Calculated properties

Crystal  Space group  Method  Result  lab value
η2-CuAl  -  r2SCAN meta-GGA  electrons per atom (filled shells, Cu 3d) 9.7; band centre from the Fermi level (filled shells, Cu 3d) -4.23 eV; electrons per atom (filled shells, Al 3p) 2.5; band centre from the Fermi level (filled shells, Al 3p) -4.15 eV  -
LiTlSnSe2  C2/m  HSE06 hybrid DFT  computed band gap 0.90 eV  -
HfPdAl  P-62m  r2SCAN meta-GGA  formation energy -0.77 eV per atom  -
Mg8CuAu2  C2/m  r2SCAN meta-GGA  absorption of a small sphere in water (400 to 700 nm) 13 μm²/μm³; absorption of a small sphere in water (700 to 1350 nm) 2.9 μm²/μm³  -
LaRu  P63/mmc  r2SCAN meta-GGA  permittivity at 633 nm (ε1) 6.2; permittivity at 633 nm (ε2) 22  -
SrAg2GeSeS3  P1  r2SCAN meta-GGA  bulk over shear modulus 2.63; longitudinal sound speed 3.70 km/s; transverse sound speed 1.86 km/s; mean sound speed 2.08 km/s; Debye temperature 217 K; minimum lattice thermal conductivity 0.50 W/(m K)  -
NbRhGa2  P4/mmm  r2SCAN meta-GGA  interband ε2 (0.5 eV) 31; interband ε2 (0.75 eV) 38; interband ε2 (1 eV) 39; interband ε2 (1.25 eV) 35; interband ε2 (1.5 eV) 25; interband ε2 (2 eV) 18  -
Sn(BF4)I  C2/m  r²SCAN+rVV10  electrons per atom (filled shells, I 5p) 5.1; band centre from the valence band top (filled shells, I 5p) -1.13 eV; electrons per atom (filled shells, F 2p) 5.5; band centre from the valence band top (filled shells, F 2p) -4.86 eV  -
Ti2PdN  R3m  r2SCAN meta-GGA  unscreened plasma energy of free electrons 3.34 eV; least unscreened plasma energy over polarisations 2.09 eV; lowest plasmon 12.67 eV; plasmonic quality −ε1/ε2 at 633 nm 0.11; sunlight absorbed by an opaque piece 41 %; daylight through a 10 nm film 26 %  -
Zn2TiO4  Imma  HSE06 hybrid DFT  computed least direct gap 3.40 eV; computed band gap with spin-orbit coupling 3.16 eV  Zn2TiO4 (cubic inverse spinel, Fd-3m): optical gap 3.56 eV (direct Tauc plot, phase assigned within multiphase powder, diffuse reflectance Tauc plot)
NiCu6Zn5  Immm  r2SCAN meta-GGA  nearest neighbours (Cu–Zn) 2.52 Å; nearest neighbours (Ni–Zn) 2.54 Å  -
CaAsO2I  P21/m  r2SCAN meta-GGA  electron mass (along b) 0.39 m_e; electron mass (at 19° from c) 1.1 m_e; electron mass (at 19° from the normal to the bc plane) 8.1 m_e  -
CaCu8As4  I4/m  r2SCAN meta-GGA  formation energy -0.21 eV per atom  -
BaAcAlS4  P21/m  r²SCAN with spin–orbit coupling  r2SCAN gap with the coupling 2.37 eV  -
NiP2TeO9  Pnma  r²SCAN+U  electron effective mass 0.99 electron masses  -
Ba3ZnIn  P21/c  r2SCAN meta-GGA  magnetisation 0.012 T; spin polarisation at Fermi level 13 %  -